DFT results

SnO in Pmn21, no. 31, biaxial ε_∥ = -1.5%, (100) plane / RS-DDH / theoretical minimum direct band gap: 2.742 eV; vs measured: unstrained SnO (P4/nmm): smallest direct gap = 2.5 eV